Simulation summary

Calculations on a Zn atom (bonded to 4 O; 3.54 Å from the defect) at interstitial H (charge +1; as a hydroxyl; nearest metals Zn at 2.6 Å, Ga at 2.6 Å, Zn at 2.7 Å, In at 2.8 Å and In at 3.2 Å) in melt-quenched amorphous InGaZnO₄ (quench rate 3 K/ps) with r2SCAN (remark: not checked against measurements; a learned potential made the glass; includes a lasting rearrangement of the glass; without the cell's charged background, about 0.2 eV higher per unit of positive charge; with the core hole its sign may differ) yield an initial-state chemical shift of the Zn 1s binding energy from its mean in the defect-free film of -0.17 eV and a defect-induced initial-state shift in the Zn 1s binding energy of the same atom of 0.14 eV.